DFT results

With r2SCAN+rVV10, we obtain for TcAgCsBr6 (P312) an E_hull of 90 meV atom⁻¹, a cohesive energy Ec of 3.02 eV atom⁻¹ and a mass per unit volume of 4.06 g/cm3.
With DFT-r2SCAN, we obtain for Ga12IrSc4 (Im-3m) an unscreened Drude plasma frequency ħω_p of 3.89 eV, an energy of the lowest-lying plasmon of 14.85 eV, a plasmonic quality factor −ε1/ε2 at 633 nm of 0.19, a solar absorptivity of the opaque material of 37 %, a T_vis of a 10 nm film of 22 % and an average interband contribution to Im(ε) in the 800–2500 nm range of 57.
With r2SCAN+rVV10, we obtain for PuKH2Br8 (P-1) a principal EFG component Vzz at the K site of -1.19 ×10²¹ V/m², a K-site field-gradient asymmetry parameter of 0.51, an absolute value of eQV_zz/h at the potassium nucleus of 1.73 MHz, a highest-frequency K NQR line of 0.903 MHz, a principal EFG component Vzz at the H site of 1.63 ×10²¹ V/m² and a H-site field-gradient asymmetry parameter of 0.01.
With DFT-r2SCAN, we obtain for NpOsSi (Pnma) a DOS(EF) (with SOC) of 0.59 per eV per atom.